Calculated properties

According to r2SCAN meta-GGA, the (10-11) facet of YNiIn (P-62m) (no spin) has a surface energy of 1.34 J/m2.